DFT results

PBEsol gives CsK2I3 (space group P-3m1) a calculated Eg^dir of 3.803 eV.

r2SCAN predicts that MnCd2S3 (space group P63mc, no. 186) ((11-20) plane strained biaxially by +3%) (remark: not the ground state) has a lowest optical phonon frequency at Γ (imaginary shown as negative) of 26.38 1/cm.